formula  symmetry  case  theory  density of states at the Fermi level [states/(eV atom)]
Al3Hf  I4/mmm  free-standing 1.88 nm thick (112) film, D022 structure, 8 atomic layers  PBEsol + non-self-consistent spin-orbit coupling on rescaled r2SCAN geometries  0.365
Al<sub>2</sub>Sc intermetallic  #227  unsupported (111) film with a thickness of 0.65 nm, made, 5 atomic planes, both surfaces ending in Al 1.64 Å above the adjacent Sc plane as cut  r2SCAN meta-GGA  0.521